compound & space group & method & compression modulus [GPa] \\
\hline
ZrMnIrGe & F-43m & LDA & 231 \\
Ca1 O8 S2 Sr1 & R-3 & SevenNet-l3i5 (machine-learned potential) & 47 \\
Au1 Ba1 Si1 Zn2 & I4mm & MACE-MPA-0 (machine-learned potential) & 63 \\
ZnPb4S3Se2 & I4/mmm & PET-OMAD-S (machine-learned potential) & 37 \\